In-Ga-Zn oxide (amorphous, 3:1:2 metal atomic ratio), Ga atom (bonded to 4 O at 1.85 to 1.88 Å), defect-free, quenched sample 1; r²SCAN (remark: such values missed their lab check; a learned potential made the glass); ⁷¹Ga quadrupolar coupling constant C_Q 13.9 MHz; EFG asymmetry parameter η 0.76
bond scission of adsorbed BH₂Cl that gives BHCl* and H* on ruthenium (0001); harmonic transition-state theory on rev-vdW-DF2 (remark: this method missed its lab check on barriers); lg(k_fwd/s⁻¹) at 200 °C 12.1; lg(k_fwd/s⁻¹) at 300 °C 12.4; lg(k_fwd/s⁻¹) at 400 °C 12.6; lg(k_rev/s⁻¹) at 300 °C, site-normalised, unit coverages 11.7; common logarithm of the reaction probability per molecule striking the surface from the gas at 300 °C 0.0
In-Ga-Zn oxide (amorphous, 2:3:1 metal atomic ratio), O atom (neighbours Zn at 1.97 Å (which has 4 O), In at 2.13 Å (5 O), In at 2.25 Å (6 O), In at 2.49 Å (4 O); 2.1 Å from the defect) at an O vacancy (charge +1; the missing O was bonded to 2 In and 1 Ga; nearest metals In at 1.7 Å, Ga at 1.8 Å, In at 2.5 Å, Ga at 2.9 Å and Zn at 3.0 Å); r²SCAN (remark: a learned potential made the glass; this form is never the stable one in HSE06); s-like net spin within the atom's PAW radius 0.009 electrons; p-orbital spin population in the atom's PAW sphere 0.069 electrons
palladium; r²SCAN+rVV10//rev-vdW-DF2 (remark: only collinear orders in a small cell were searched); net magnetic moment per f.u. 0.44 μ_B; site magnetic moment (max.) 0.44 μ_B
SiMe3(OH) adsorbed on α-quartz SiO2(0001) with 9.7 geminal silanols per nm², coverage 0.70 per nm², intact; HSE06-D3//r²SCAN+rVV10 (remark: the same calculation in r2SCAN+rVV10 missed its lab check); Ead (negative values indicate attraction to the surface) -0.81 eV
gas-phase reaction between MoO₂I₂ and Si₂H₆ yielding the addition product Mo(SiH₃O)₂I₂; ωB97X-D3(BJ); net charge on the Mo atom in reactant 1 by Hirshfeld partitioning 0.75 e; length of the Si-Si bond of the second reactant that undergoes reaction 2.33 Å; Mayer bond order of the reacting Si–Si bond in the second reactant 0.95; Hirshfeld charge of the reacting Si atom in the second reactant 0.2 e
Lu,Ta:Hf₀.₅Zr₀.₅O₂, orthorhombic Pbcn, 12.5% Lu + 12.5% Ta on cation sites, stress-free, one quasi-random Hf12Zr12Lu4Ta4O64 cell; HSE06 on r²SCAN+rVV10 geometries (remark: not checked against measurements); theoretical band gap (counting any defect levels) 5.77 eV
Cu at the Σ5 (001) twist grain boundary in fcc Rh, substituting for Rh, 1.38 solute atoms per nm²; LAK + Landauer transport (remark: the same calculation in r2SCAN missed its lab check on pure metals' clean boundaries; may not be converged); impurity-induced excess boundary resistance (resistance × area) 0.023 fΩ m²; specific resistance 0.398 fΩ m²; ⟨R⟩, average electron reflection probability 48.9 %; specific Landauer conductance (per unit area) 1.227 ×10¹⁵ S/m²
SiH₂Cl₂ adsorbed on the clean anatase TiO₂(101) surface, coverage 0.86 per nm², intact; RPA+rSE@PBEsol//r²SCAN+rVV10 (remark: not checked against measurements; at best metastable, as a reacted form is lower in r2SCAN+rVV10); Ead (negative values indicate attraction to the surface) -0.82 eV
oxidative addition reaction RhCl(CO) + Si₂H₆ → Rh(SiH₃)₂Cl(CO) in the gas phase; ωB97X-D3(BJ); change in entropy from reactants to products at 298 K and 1 bar -153.4 J/(mol K); zero-point vibrational energy contribution to the heat of reaction 9.8 kJ/mol
SiO₂ glass with six Si atoms per OH group (represented by Si₃₆O₇₅H₆), reaction Si-O + H2O → Si-OH + H-O of one molecule with one Si-O bond, mean over 3 typical bonds; r²SCAN+rVV10 (remark: this method missed its lab check on reaction energies; the glass is a bond-switching model); reaction energy ΔE referenced to the isolated molecule and the bare glass, negative if favorable 0.11 eV
lithium metaniobate (R3c), LiNbO3-type structure, in tension along [2-1-13], other stresses relaxed; GGA-PBEsol; tensile Cauchy stress σ at a strain of 10% 9.48 GPa; tensile Cauchy stress σ at a strain of 12.5% 7.91 GPa